With transition-state theory on RPBE//r²SCAN+rVV10, we obtain for the etch step *WF2 + *F → WF3(g) (the W is an adatom, and takes F from the terrace) on W(110) with its terrace covered by 3.5 F per nm² (in-plane supercell area: 1.13 nm2) (remark: not checked against measurements; a higher saddle may lie on the way; a lower path may exist; the products lie above the transition state) a log10 of the rate constant of the barrier-crossing step at 25 °C, with k in s⁻¹ of -3.2, a log10 of the rate constant of the barrier-crossing step at 250 °C, with k in s⁻¹ of 3.7 and a log10 of the rate constant of the barrier-crossing step at 600 °C, with k in s⁻¹ of 7.4.

Calculations on nitrogen at an interstitial site in monoclinic indium gallium zinc oxide InGaZnO4 (P2/m, No. 10) (cation-ordered cell, M = 0 μB at charge +5, M = 1 μB at charge +4) with HISS (remark: one charge is never the lowest (negative U); an unsure charge correction) yield an offset ΔQ of the potential energy curve minima for charge states +5 and +4 of 3.84 amu^½ Å and a max. atomic displacement, +5/+4 of 0.22 Å.

With r²SCAN+rVV10, we obtain for HfO2:(Al,Ta) in the polar Pca2₁ phase, on 6.25% and 6.25% of cation sites respectively ((001) film, 0% biaxial strain, Hf28Al2Ta2O64 SQS cell, single domain, axis 1 = long axis, axis 3 ∥ P (fluorite reference)) (remark: not checked against measurements) an effective thin-film piezoelectric coefficient d33,f (substrate-clamped, along the surface normal) of -3.77 pm/V.

With r²SCAN+rVV10, we obtain for tricarbonyl(trimethylenemethane)ruthenium adsorbed on a full inhibitor layer of trimethoxy(propyl)silane (bound by Si(nPr)(OMe)3 → SiC5H13O2* + CH2O* + ½ H2; 2.0 per nm²) on bare Mo(110) (1.54 nm² cell) (remark: not checked against measurements) a molecular E_ads, negative for exothermic adsorption of -0.69 eV.

Calculations on the reaction SiH3Cl* → SiH2Cl* + H* on Si-terminated MnP-type RhSi(011) (axes b < a < c) with r²SCAN+rVV10//rev-vdW-DF2 (remark: not checked against measurements) yield a reaction energy at infinite separation of the adsorbed species of -1.20 eV.

With r²SCAN+rVV10, we obtain for an unsupported (011) nanosheet comprising 8 cationic layers of orthorhombic Pca21-ZrO2 (polar axis [001], coverage of 2 H2O per 38 Å² on each face, with 1 H⁺ per 38 Å² shifted from the positive face to the negative face) (remark: the same calculation in HSE06 missed its lab check; sensitive to the arrangement of H; the k-mesh can miss a band edge) an IP (bulk VBM, P⁺ surface) of 7.31 eV and an IP (bulk VBM, P⁻ surface) of 6.18 eV.

Calculations on RuO4 adsorbed on a full inhibitor layer of butanoic acid (bound by nPrCOOH + OH* → C4H7O2* + H2O; 3.4 per nm²) on amorphous SiO2 with 4.1 OH per 100 Å² of surface (1.45 nm² periodic slab, gas held at 10 Pa) with transition-state theory on rev-vdW-DF2//r²SCAN+rVV10 (remark: not checked against measurements; one patch of a glass that a learned potential made; the slab has a lower form; with estimated vibrations) yield a common logarithm of the fraction of sites occupied by the intact molecule at equilibrium at 250 °C, disregarding reactions of -8.3.

Calculations on a complex of a carbon substitutional and a silicon substitutional in Ge-I (at the measured lattice, charge 0, atom: C with 1 Si at 1.98 Å and 3 Ge at 2.12 Å, part of the defect) with r2SCAN yield a ground-state Bader charge of C of -1.48 e.